First-principles data

crystal  symmetry  system  functional  remark  result
zinc-blende InP  F-43m  interstitial P, charge -1, C2 symmetry, local vibrational mode: the 4th highest of 4 found about its light atoms, in a phonon gap  r2SCAN meta-GGA  may depend on the cell's size and k-points  share of the mode's kinetic energy (on the defect's P) 0.31; share of the mode's kinetic energy (on a P 2.17 Å from the defect's P) 0.30; share of the mode's kinetic energy (on a nearby In, the higher in share of 2 such) 0.08; share of the mode's kinetic energy (on an In 2.44 Å from the defect's P) 0.07; share of the mode's kinetic energy (on an In 2.49 Å from the defect's P) 0.07; share of the mode's kinetic energy (on a nearby In, the lower in share of 2 such) 0.07
HfSiO4  I41/amd  N on O's site next to Si on Hf's site, charge 0, Cs symmetry, local vibrational mode: the highest of 3, mainly a stretch of Si-N, in a phonon gap  r2SCAN meta-GGA  may depend on the cell's size and k-points  share of the mode's kinetic energy (on the defect's N) 0.46; share of the mode's kinetic energy (on a Si 1.77 Å from the defect's N) 0.16; share of the mode's kinetic energy (on an O 2.01 Å from the defect's Si) 0.07; share of the mode's kinetic energy (on a nearby Si) 0.05; share of the mode's kinetic energy (on a Si 2.62 Å from the defect's Si) 0.04; share of the mode's kinetic energy (on an O 1.89 Å from the defect's Si) 0.03
zincite (zinc(II) oxide)  -  aluminum-copper pair (AlZn–CuZn), charge 0, C1 symmetry, local vibrational mode: the 3rd highest of 7  r2SCAN meta-GGA  the structure may be metastable in r2SCAN  share of the mode's kinetic energy (on the defect's Al) 0.36; share of the mode's kinetic energy (on an O 1.80 Å from the defect's Al, the higher in share of 2 such) 0.33; share of the mode's kinetic energy (on an O 1.80 Å from the defect's Al, the lower in share of 2 such) 0.22; angle of the motion from the c axis (for the defect's Al) 31 degrees
wurtzite gallium(III) nitride  #186  beryllium-phosphorus pair (BeGa–PN), charge +1, C1 symmetry, local vibrational mode: the 5th highest of 8, mostly of atoms other than the defect's Be, in a phonon gap  r2SCAN meta-GGA  -  share of the mode's kinetic energy (on a P 2.14 Å from the defect's Be) 0.64; share of the mode's kinetic energy (on a nearby Ga, the higher in share of 2 such) 0.09; share of the mode's kinetic energy (on a nearby Ga, the lower in share of 2 such) 0.07; share of the mode's kinetic energy (on the defect's Be) 0.05; share of the mode's kinetic energy (on an N 1.68 Å from the defect's Be, the higher in share of 2 such) 0.04; share of the mode's kinetic energy (on an N 1.68 Å from the defect's Be, the lower in share of 2 such) 0.03
carbon  #227  arsenic-carbon pair (As(C)–C(i)), charge -1, Cs symmetry, local vibrational mode: the 4th highest of 5 found about its light atoms, mostly of atoms other than the defect's C  r2SCAN meta-GGA  the defect has a further local mode, which wasn't calculated  share of the mode's kinetic energy (on a C 1.38 Å from the defect's C) 0.28; share of the mode's kinetic energy (on a nearby C, the highest in share of 4 such) 0.21; share of the mode's kinetic energy (on a C 1.33 Å from the defect's C) 0.12; share of the mode's kinetic energy (on a nearby C, the 2nd highest in share of 4 such) 0.10; share of the mode's kinetic energy (on a nearby C, the 3rd highest in share of 4 such) 0.08; share of the mode's kinetic energy (on a nearby C, the 4th highest in share of 4 such) 0.04
zinc-blende ZnSe  #216  indium-lithium pair (InZn–LiZn), charge 0, Cs symmetry, local vibrational mode: the 2nd highest of 3  r2SCAN meta-GGA  -  share of the mode's kinetic energy (on the defect's Li) 0.94; share of the mode's kinetic energy (on a Se 2.46 Å from the defect's Li, the higher in share of 2 such) 0.03; share of the mode's kinetic energy (on a Se 2.46 Å from the defect's Li, the lower in share of 2 such) 0.03; angle of the motion from a ⟨110⟩ direction (for the defect's Li) 4 degrees
Si2N2O  Cmc21  P on Si's site next to P on Si's site, charge -2, C1 symmetry, local vibrational mode: the highest of 2, mainly a stretch of N-P  r2SCAN meta-GGA  -  share of the mode's kinetic energy (on an N 1.53 Å from the defect's P) 0.74; share of the mode's kinetic energy (on the defect's P) 0.17; share of the mode's kinetic energy (on a nearby Si) 0.03
zinc-blende AlAs  F-43m  vacancy of As next to interstitial H, charge +2, C3v symmetry, local vibrational mode: the 2nd highest of 3, a bend or wag of H across its bond to Al, 2-fold degenerate  r2SCAN meta-GGA  -  share of the mode's kinetic energy (on the defect's H) 0.88; share of the mode's kinetic energy (on an Al 1.66 Å from the defect's H) 0.07
zinc-blende gallium(III) phosphide  #216  magnesium-oxygen pair (MgGa–OP), charge -2, Cs symmetry, local vibrational mode: the 3rd highest of 4, mostly of atoms other than the defect's O and Mg, in a phonon gap  r2SCAN meta-GGA  less sure, as it changed much with one k-point  share of the mode's kinetic energy (on a P 2.63 Å from the defect's Mg) 0.31; share of the mode's kinetic energy (on a nearby P, the highest in share of 3 such) 0.12; share of the mode's kinetic energy (on the defect's Mg) 0.08; share of the mode's kinetic energy (on a nearby P, the 2nd highest in share of 3 such) 0.07; share of the mode's kinetic energy (on a nearby P, the 3rd highest in share of 3 such) 0.07
alpha-aluminium oxide  -  lanthanum-oxygen pair (La(Al)–O(i)), charge 0, C1 symmetry, local vibrational mode: the highest of 2, mainly a stretch of O-O  r2SCAN meta-GGA  -  share of the mode's kinetic energy (on the defect's O) 0.52; share of the mode's kinetic energy (on an O 1.43 Å from the defect's O) 0.45; share of the mode's kinetic energy (on an Al 1.73 Å from the defect's O) 0.02; angle of the motion from the c axis (for the defect's O) 83 degrees
wurtzite aluminum nitride  #186  boron-nitrogen pair (B(Al)–N(i)), charge +2, Cs symmetry, local vibrational mode: the highest of 5, shared by the defect's N and B  r2SCAN meta-GGA  -  share of the mode's kinetic energy (on the defect's N) 0.55; share of the mode's kinetic energy (on the defect's B) 0.38; share of the mode's kinetic energy (on an N 1.42 Å from the defect's N, the higher in share of 2 such) 0.03; share of the mode's kinetic energy (on an N 1.42 Å from the defect's N, the lower in share of 2 such) 0.03; angle of the motion from the c axis (for the defect's N) 55 degrees
4H-SiC  P63mc  C on Si's site next to vanadium (V, which isn't a vacancy) on Si's site, 4H polytype, charge 0, C1 symmetry, local vibrational mode: the 4th highest of 6, mostly of atoms other than the defect's C, in a phonon gap  r2SCAN meta-GGA  -  share of the mode's kinetic energy (on a nearby C, the higher in share of 2 such) 0.25; share of the mode's kinetic energy (on a C 1.69 Å from the defect's C) 0.13; share of the mode's kinetic energy (on a nearby C, the lower in share of 2 such) 0.11; share of the mode's kinetic energy (on a C 1.63 Å from the defect's C) 0.08; share of the mode's kinetic energy (on a C 1.67 Å from the defect's C) 0.07; share of the mode's kinetic energy (on the defect's C) 0.06